Compound, Case, Theory, Remark, "Reaction energy for filling the oxygen vacancy with ½N₂ (charge state 0 → -1, Fermi level at the CBM, negative if favorable) [eV]", "Reaction energy for filling the oxygen vacancy with ½N₂ (charge state +2 → -1, Fermi level at the CBM, negative if favorable) [eV]"
substitutional N at the O site in amorphous InGaZnO₄, "oxygen position formerly bound to gallium (1.86 Å), zinc (1.97 Å) and indium (2.21 Å)", DD-PBE0, "a learned potential made the glass; not checked against measurements, and a related check on crystals missed; one site in one model", -0.49, -1.44
N_O defect in a-In-Ga-Zn-O with a cation ratio of In:Ga:Zn = 10:1:1, mean over 3 sites with 4 In around the replaced O, HSE06, "a learned potential made the glass; not checked against measurements, and a related check on crystals missed; the sites that gave a value needn't be typical", 0.72, 0.89